{"compound": "P on the Si site at the (113) twin boundary in C54 TiSi2", "system": "occupying the Si site 2.1 Å away from the GB plane, solute areal density 1/(0.72 nm²), shortest axis a, longest axis c", "method": "r2SCAN", "remark": "not checked against measurements", "segregation energy E_seg (zero: solute substituting in bulk TiSi2, negative: bound) [eV]": -0.10}